Simulation summary

With hybrid DFT (HSE06), we obtain for substitutional N at the O site in amorphous InGaZnO4 quenched at 3 K/ps (first shell of the O site before the defect is introduced: Ga at 1.87 Å, Zn at 2.06 Å, In at 2.12 Å) (remark: a learned potential made the glass; not checked against measurements, and a related check on crystals missed; one site in one model) an O vacancy filling energy relative to ½N2 (q = 0 empty, q = -1 filled, E_F at the CBM, negative if exothermic) of -0.10 eV and an O vacancy filling energy relative to ½N2 (q = +2 empty, q = -1 filled, E_F at the CBM, negative if exothermic) of -0.28 eV.